Simulation summary

Task: estimate the r²SCAN result for the (001) surface of Sc<sub>2</sub>Ti<sub>4</sub>GeO<sub>13</sub> in No. 8.
Answer: adsorption energy of H2O -1.32 eV

In experiments on AlSb (F-43m), the band gap is 1.6 eV (300 K).
Task: estimate the HSE result for AlSb in No. 55.
Answer: calculated band gap 1.57 eV

Task: estimate the GGA-PBEsol result for Pd<sub>3</sub>Te<sub>2</sub> in No. 63.
Answer: net magnetic moment 0.00 μB/atom

Task: estimate the r²SCAN result for Co<sub>4</sub>Zn<sub>2</sub>N in No. 65.
Answer: formation energy 0.00 eV/atom

Q: What does GW (G₀W₀@r²SCAN) give for MgCdSiS<sub>4</sub> in No. 82?
A: The calculated band gap is 4.26 eV.

Q: What does HSE give for K<sub>3</sub>SbSe<sub>3</sub>S in No. 161?
A: The calculated band gap is 2.57 eV.

Task: estimate the r²SCAN+rVV10 result for GdIn<sub>6</sub>GaSe<sub>20</sub> in No. 1 (remark: the magnetic order is undecided).
Answer: largest atomic moment 6.99 μB, magnetisation 0.10 T and lead of parallel spins over the best other order 0.0 meV per magnetic atom

Task: estimate the r²SCAN+U result for SrCr<sub>2</sub>O<sub>4</sub> in No. 59.
Answer: bulk modulus 134 GPa